crystal & space group & case & functional & remark & directional harmonic mean hole mass ⟨1/m_h*⟩⁻¹ [mₑ] & observed \\
\hline
GeSi5N8 & I-4 & - & GFN1-xTB (tight binding) & doubtful & 2.461 & - \\
cubic ZnTe & - & - & PBE+D3(BJ) & - & 0.185 & hole mass = 0.65 m_e (zincblende, 300 K) \\
H4SnN2F2 & C2/m & [001]–[010] shear strain: +2.25% & GLLB-SC & doubtful & 1.182 & - \\
SnPtS2Se2 & - & two-dimensional structure & DFT (PBE) & - & 0.421 & - \\